Computed values

According to DFT-LDA, bismuth- and potassium-codoped perovskite SrZrO₃, 1 Bi and 1 K for Sr per 8 formula units (most stable configuration found, stress-free, Pm symmetry, pseudocubic setting (a ≤ b ≤ c)) (remark: not checked against measurements; functionals give different space groups) has a unit cell parameter a of 4.044 angstrom, a lattice parameter b of 4.055 angstrom, a c lattice parameter of 4.064 angstrom, a cell volume per formula unit of 66.64 Å^3, an average M–X–M angle between connected octahedra of 154.0 degrees and a largest absolute difference between a cell angle and 90° of 0.7 degrees.

At the r²SCAN+rVV10 level, layered hexagonal (held flat) AlN with Ca on 16.7% of the cation sites and Si on 16.7% of the cation sites (clamped to the wurtzite phase's (0001) plane at 0% biaxial strain, one quasi-random Al32Ca8Si8N48 cell) (remark: not checked against measurements) shows an a lattice parameter of 3.181 angstrom and a c-axis lattice constant of 4.721 angstrom.

At the GGA-PBEsol level, zb-AlN:Li,Ta with Li on 4.17% and Ta on 4.17% of cation sites (cell and ions relaxed to zero stress, single Al₄₄Li₂Ta₂N₄₈ SQS cell) (remark: not checked against measurements) shows an a lattice parameter of 4.403 angstrom.

According to r²SCAN+rVV10, Li/Si co-doped rocksalt AlN with 4.17% Li and 8.33% Si on the cation sites (cell and ions relaxed to zero stress, single Al₄₂Si₄Li₂N₄₈ SQS cell) (remark: not checked against measurements) has an a lattice parameter of 4.026 angstrom.

At the DFT-LDA level, Zn/Sn co-doped rocksalt AlN with 25% Zn and 25% Sn on the cation sites (cell and ions relaxed to zero stress, single Al₂₄Zn₁₂Sn₁₂N₄₈ SQS cell) (remark: not checked against measurements) shows an a lattice parameter of 4.241 angstrom.

At the r²SCAN+rVV10 level, Sn-doped polar orthorhombic HfO₂ (Pca2₁) with Sn on 6.25% of cation sites ((001) growth plane, 0% biaxial strain, disorder represented by a single quasi-random Hf₃₀Sn₂O₆₄ supercell) (remark: not checked against measurements) shows an a lattice parameter of 5.235 angstrom, a lattice constant b of 5.015 angstrom and a c-axis lattice constant of 5.046 angstrom.

According to r²SCAN+rVV10, rock salt ZnO with Na on 25% of the cation sites and In on 25% of the cation sites (stress-free, one quasi-random Zn24Na12In12O48 cell) (remark: not checked against measurements) has an a lattice parameter of 4.428 angstrom.

According to r²SCAN+rVV10, layered hexagonal phase of GaN with a gadolinium cation fraction of 33.3%, constrained to stay flat (Ga₃₂Gd₁₆N₄₈ SQS supercell, one configuration, coherent with wurtzite (0001) at +1% biaxial strain) (remark: not checked against measurements) has an a lattice parameter of 3.438 angstrom and a c-axis lattice constant of 5.197 angstrom.